Calculated properties

Formula, Space group, System, Method, Remark, Result
clean bixbyite Y₂O₃(111) surface, -, "etch step *OH + *OH → *O + H2O(g) (H2O forming from OH and a neighbouring OH; once the site has reacted with 2 HCl), lateral cell size: 1.94 nm²", r2SCAN+rVV10, the saddle may be that of another motion; so low a frequency is only rough, lower bound on the transition state's imaginary frequency 105 cm-1
gas-phase dissociation SbCl3(NHMe2)⁻ → SbCl2(NHMe2)⁻ + Cl, -, -, ωB97M-V//ωB97X-D3(BJ), not checked against measurements, dissociation energy at 0 K 3.14 eV
6-cation-layer rutile (P42/mnm) TiO₂(110) slab in vacuum, -, "2×1, no adsorbates, 2 Ga_Ti + 1 V_O / 38 Å², dopants in the outermost cation layer", one-shot HSE06 on r2SCAN+rVV10 orbitals and geometries, not checked against measurements, solution energy (taking up β-Ga2O3 and giving off rutile TiO2) 0.582 eV per Ga
Ta4N3, I4/mmm, "Au on Ta's site, vacancy-ordered rock-salt structure, the lowest of the inequivalent sites", r2SCAN meta-GGA, -, Bader charge of Au -0.41 e; magnetic moment of Au 0 μB; relaxation volume 5.2 Å³; shortest Au-N distance 2.46 Å; shortest Au-Ta distance 2.66 Å
Al₂O₃ on In₃GaZn₂O₈ (both amorphous), -, Ga atom (bonded to 4 O at 1.89 to 2.01 Å and 1 F at 1.95 Å; bonded to the added F; 1.1 Å into the amorphous In3GaZn2O8 from the interface) at an O vacancy with added 2 F (charge 0; 0.7 Å into the amorphous In3GaZn2O8 from the interface) in a stack, PBEsol ΔSCF on HSE06 geometries, atoms' shifts narrowly missed their lab check; one small model of the interface, core-level Ga 2p binding-energy shift (relative to the mean line inside the amorphous In3GaZn2O8 without the defect) 0.63 eV; initial-state part of the Ga 2p shift (relative to the mean line inside the amorphous In3GaZn2O8 without the defect) 0.47 eV; final-state (screening) part of the Ga 2p shift (relative to the mean line inside the amorphous In3GaZn2O8 without the defect) 0.16 eV
α-cristobalite SiO₂(101) slab bearing 4.9 single silanols (≡Si-OH) per square nanometer of surface, -, "band of the Hf-Cl stretch of Cl bonded to Hf (one mode per cell) at the reacting site after the step Zn-O-H* + HfCl4 → Zn-O-HfCl3* + HCl (earlier: ZnMe2 binds at O-H and loses Me as CH4, then H2O replaces the grafted group's Me with OH, releasing CH4), slab model with a cell area of 1.6 nm²", rev-vdW-DF2, "such values missed their lab check in r2SCAN+rVV10; the product may have lower forms; less sure, as it couples to atoms that were held", harmonic wavenumber 339 cm-1
a single Zr adatom at a B step (with a triangular microfacet) of Zn(0001), -, -, RPBE, the same calculation in r2SCAN+rVV10 missed its lab check on barriers; probably depends on the cell's size, hopping barrier on the upper terrace 0.854 eV
gas-phase dissociation TiF3(NMe2)⁺ → TiF3 + NMe2⁺ (rearranged), -, -, ωB97M-V//ωB97X-D3(BJ), "not checked against measurements; unsure, as CCSD(T) disagrees", dissociation energy at 0 K -0.02 eV
bare Rh(111) slab, -, "surface Rh atom (bonded to 9 Rh, and to C of the adsorbate; 0.1 Å above the adsorbate-free surface's top heavy atom; one of 2 alike) beside intact adsorbed CpH, surface coverage 1.01 nm⁻²", PBEsol ΔSCF on r2SCAN+rVV10 geometries, "its lab check passed, but had no case like this", "core-level Rh 3d5/2 binding energy (from the Fermi level, calibrated to one measured line) 306.90 eV; core-level Rh 3d5/2 binding-energy shift (relative to the substrate's own line) -0.32 eV"
PdSi, Pnma, "MnP-type structure, axes b < a < c, in tension along [010], other stresses relaxed", GGA-PBEsol, not checked against measurements; in r2SCAN an instability sets in before the peak, engineering tensile strain at the peak stress 17.5 %
nickel disilicide (NiSi₂), "Fm-3m, No. 225", "hydrogen trapped by the silicon vacancy, H coordinated by 1 Ni and 1 Si", r2SCAN meta-GGA, -, shortest H-Ni distance 1.57 Å; shortest H-Si distance 1.69 Å; distance of H from the nearest ideal Si site (a vacated one) 1.10 Å
HfZrO4, Pc, "Sc on Hf's site next to a vacancy of O, on the O site with 2 Hf + 1 Zr neighbours at a mean 2.11 Å, net spin 1 μB at charge -2 and 0 μB at charge -3, in a metastable form at charge -2", HISS, the pair isn't bound at some charges; such values missed their lab check, vertical photoionization energy (electron release from charge -3) 1.55 eV
gaseous MoCl4(PMe3)2, -, name: tetrachlorobis(trimethylphosphine)molybdenum, binary-encounter-Bethe (BEB) theory on G0W0 levels//ωB97X-D3(BJ), not checked against measurements, "electron-impact ionization rate coefficient (Maxwellian electrons, kT = 2 eV) 1.7e-15 m³/s; electron-impact ionization rate coefficient (Maxwellian electrons, kT = 3 eV) 1.3e-14 m³/s; electron-impact ionization rate coefficient (Maxwellian electrons, kT = 5 eV) 7.7e-14 m³/s; electron-impact ionization rate coefficient (Maxwellian electrons, kT = 10 eV) 3.7e-13 m³/s"
"fragmentation of surface-bound Ni(PF₃)₃ into Ni(PF₃)₂ and PF₃ adsorbates on NiSi(010) (Ni and Si in the terminating layer, unit cell edges b < a < c)", -, -, harmonic transition-state theory on rev-vdW-DF2, this method missed its lab check on barriers, "log10 of the backward rate constant in s⁻¹ (300 °C, per site at unit coverages) 6.0"
gallium(III) nitride (GaN), -, "W_Ga center, q = +1, S = 2/2, without phonon–carrier scattering, n_def = 1×10²⁰ cm⁻³", PBEsol (partly with r2SCAN force constants) + T-matrix and Boltzmann transport, "the same calculation in r2SCAN missed its lab check on dopants that give free carriers; the defect's scattering is probably a little low; leaves out scattering by the defect's spin or reorientation; from a small supercell, whose images affect the defect strongly", mean phonon-defect scattering rate from the force-constant change alone (1 THz) 0.11 ns⁻¹; mean phonon-defect scattering rate from the force-constant change alone (1.5 THz) 0.62 ns⁻¹; mean phonon-defect scattering rate from the force-constant change alone (2 THz) 2.4 ns⁻¹; mean phonon-defect scattering rate from the force-constant change alone (3 THz) 44 ns⁻¹; mean phonon-defect scattering rate from the force-constant change alone (4 THz) 56 ns⁻¹; mean phonon-defect scattering rate from the force-constant change alone (6 THz) 27 ns⁻¹
hydroxyl-terminated alpha-Al₂O₃(1-102) with 4.1 terminal and 4.1 bridging OH groups per square nanometer, -, "Cl atom (bonded to Hf; accepting an H bond from O; one of 2 alike) of intact adsorbed HfCl4, surface coverage 0.82 nm⁻²", HSE06 ΔSCF on r2SCAN+rVV10 geometries, "its lab check passed, but had no case like this; a bond of the surface opens", "core-level Cl 2p3/2 binding energy (from the vacuum level of the adsorbate-free surface, calibrated to one measured line) 202.84 eV"
indium(III) phosphide (InP), -, "Mn_In center, charge -1, spin 5/2, about Td symmetry, nucleus: P with 4 In at 2.55 to 2.57 Å, 6.43 Å from the atom with the most spin, mean of 12 alike", PBEsol on HSE06 geometries, the isotropic part lacks core polarization; in a test radical the isotropic part was over 25% off the all-electron value, isotropic ³¹P hyperfine coupling a 5.51 MHz; axial ³¹P hyperfine coupling b (A∥ = a + 2b) 0.64 MHz
molybdenum 5-mer on clean hexagonal La₂O₃(0001), -, "minimum-energy configuration found, non-reacted with the surface", GGA-PBEsol, the same calculation in r2SCAN+rVV10 missed its lab check, binding energy per atom against isolated adatoms (positive if bound) 3.36 eV; energy per atom relative to the bulk metal 2.62 eV; binding energy per atom against free atoms (positive if bound) 4.50 eV; energy to split into adsorbed clusters of 3 and 2 atoms 3.18 eV
wurtzite AlN, P63mc, "Ca on Al's site next to Ti on Al's site, charge -1, spin 1/2, about Cs symmetry, nucleus: N with 2 Al at 1.84 Å, 1 Ti at 1.90 Å and 1 Ca at 2.26 Å, 1.9 Å from the atom with the most spin", r2SCAN on HSE06 geometries, in a test radical the isotropic part was over 25% off the all-electron value, isotropic ¹⁴N hyperfine coupling a -3.75 MHz; axial ¹⁴N hyperfine coupling b (A∥ = a + 2b) -0.76 MHz
aqueous [Te(C2H3O2)(OH)3(H2O)], -, "distorted square pyramidal, singlet, ligand bound by 1 carboxyl O; ligand, in any protonation state: acetate", B3LYP-D4/C-PCM with no outer waters, -, O-H bond length of the most positive H 0.971 Å; zero-point energy 298.4 kJ/mol; coordination number of Te 5
Mg-containing Σ7 (0001) CSL twist boundary in hcp Ru, -, "substituted for Ru, areal solute concentration 2.26 atoms/nm²", r2SCAN + Landauer transport, this method missed its lab check on pure metals' clean boundaries; may not be converged, specific resistance added to the clean boundary's 0.203 fΩ m²; specific resistance 0.830 fΩ m²; mean electron reflection probability 58.3 %; Landauer conductance per area 0.7028 ×10¹⁵ S/m²
NH₂ adsorbed on TiN(111) with F occupying all sites of the next N layer, -, "adsorbed as the whole molecule, 1.08 per square nanometre", RPBE, not checked against measurements; an idealized termination; a bond of the surface opens, adsorption energy (negative if bound) -1.18 eV
zinc-blende AlAs, F-43m, "Al on As's site, net spin 3 μB at charge +1 and 2 μB at charge 0", r2SCAN meta-GGA, -, mass-weighted displacement ΔQ between the charge states (+1/0) 2.63 amu^½ Å; largest displacement of an atom between the charge states (+1/0) 0.15 Å
a-In-Zn-O (cation ratio In:Zn = 5:1), -, "O atom (bonded to 3 In and 1 Zn at 2.10 to 2.20 Å), sample 6, generated by quenching, no defect introduced", r2SCAN with semicore states, "such values missed their lab check; a learned potential made the glass; the sign means little, as η is near 1", quadrupole coupling C_Q of ¹⁷O -1.20 MHz
V_O + N near the interface of o-HfO₂(100) on amorphous SiO₂, -, "0.3 Å from interface 1, on the orthorhombic HfO₂ side", HSE06 hybrid DFT, one site in one model, "net spin moment (charge state 0) 1 μB; length of the N atom's shortest bond, to Si (charge state 0) 1.691 Å; intrinsic atomic orbital (IAO) charge of the N atom (charge state 0) -0.73 e; largest Hirshfeld spin of one atom, on N (charge state 0) 0.72 μB"
V_O defect in the interface region of a-ZrO₂ on a-Al₂O₃, -, "0.6 Å into the amorphous ZrO2 from interface 1, total charge 0, reaction: the O vacancy + H2 → 2 H on its cations", r2SCAN+rVV10, "one path at one site in one model; the H2 is bound to the site; an end point may not be fully relaxed; more than one step, with one saddle converged; not checked against measurements", reverse barrier 1.11 eV
"wz-ZnO with Ce and compensating vacancies on 4.17% and 4.17% of the cation lattice sites, respectively", -, "zero pressure, single Zn₄₄Ce₂O₄₈ SQS realization, uniform (no nucleation or domain walls) switching through the layered hexagonal structure", GGA-PBEsol, not checked against measurements; includes an atom's hop to another site, "switching barrier 126.9 meV per formula unit; energy of the reversed state relative to the start, with the dopants left in place 8.7 meV per formula unit; spontaneous polarization (half the charge switched along c) 88.8 μC/cm²"
gaseous C6F6, -, name: hexafluorobenzene, CCSD(T)//ωB97X-D3(BJ), -, vertical ionization energy 10.26 eV; adiabatic ionization energy 9.87 eV; adiabatic electron affinity 0.46 eV
a-Ga-Zn-O (cation ratio Ga:Zn = 1:2), -, "O atom (bonded to 1 Ga and 3 Zn; 3.28 Å from the defect) at an O vacancy (charge +2; the missing O was bonded to 1 Ga and 2 Zn; nearest metals Zn at 1.8 Å, Ga at 1.9 Å, Zn at 2.2 Å, Ga at 3.1 Å and Zn at 3.4 Å)", r2SCAN meta-GGA, such values missed their lab check; a learned potential made the glass; includes a lasting rearrangement of the glass, quadrupole coupling C_Q of ¹⁷O 1.50 MHz; field-gradient asymmetry η 0.39
aqueous-phase conversion of [Mn(H₂O)₆]³⁺ to [Mn(SO₄)(H₂O)₅]⁺ by uptake of SO₄²⁻ and loss of H₂O, -, "ligand, in any protonation state: sulfate", ωB97M-V/SMD//B3LYP-D4 with no outer waters, this method missed its lab check; the method's mean absolute error on like measurements is 9.3 log units, log10 of the binding constant at 25 °C 22.5; standard Gibbs energy of reaction at 25 °C -128.3 kJ/mol
"reaction in which HF₂⁻ cleaves the Mo–N bond of MoO₂(OH)-NHMoO₂OH, a model fragment of an oxidised molybdenum nitride surface, in an aqueous medium", -, "3 added explicit waters, c(etchant) = 1 mol/L, via initial addition of the new group to the metal", ωB97M-V/C-PCM//B3LYP-D4, "this method missed its lab check; includes the metal's uptake of water; the metal may hold too few waters; forms with a further bridge, which can be much lower, were left out", "Gibbs energy of the reactant complex relative to the separated reactants (25 °C) -53.5 kJ/mol; Gibbs energy of the first transition state relative to the separated reactants (Mo-F forms, 25 °C) -28.4 kJ/mol; Gibbs energy of the intermediate relative to the separated reactants (with the bond whole and a new group other than water on the metal, 25 °C) -59.0 kJ/mol; Gibbs energy of the second transition state relative to the separated reactants (Mo-N breaks, 25 °C) -49.5 kJ/mol; Gibbs energy of the product complex relative to the separated reactants (25 °C) -138.6 kJ/mol"
monoclinic gallia, -, "K_Ga center, charge +1, spin 3/2, on the Ga site with 4 O at a mean 1.84 Å, about C1 symmetry, nucleus: O with 2 Ga at 1.98 to 1.99 Å and 1 K at 2.22 Å, with the most spin", PBEsol on HSE06 geometries, "a lower, rearranged state exists", isotropic ¹⁷O hyperfine coupling a -9.97 MHz; axial ¹⁷O hyperfine coupling b (A∥ = a + 2b) -34.5 MHz; quadrupole coupling eQVzz/h of ¹⁷O -9.12 MHz; net spin on the atom (in its Voronoi cell) 0.679 electrons